{"compound": "lanthanum rhodium iridium silicide (La2Rh3IrSi4)", "space_group": "P-4m2", "method": "r²SCAN", "La 5d orbital occupancy per atom": 2.2, "normalized first moment of the occupied La 5d projected density of states about EF [eV]": -3.04, "La 4f orbital occupancy per atom": 0.2, "normalized first moment of the occupied La 4f projected density of states about EF [eV]": -2.37, "Rh 4d orbital occupancy per atom": 8.3, "normalized first moment of the occupied Rh 4d projected density of states about EF [eV]": -3.47}